According to r2SCAN+rVV10, TaZrTe2S2 in P2/m (remark: doubtful: it includes the strain energy of another functional's geometry) has a formation energy referenced to the P2/m phases of TaZrS₄ and TaZrTe₄ of 25.97 meV atom⁻¹.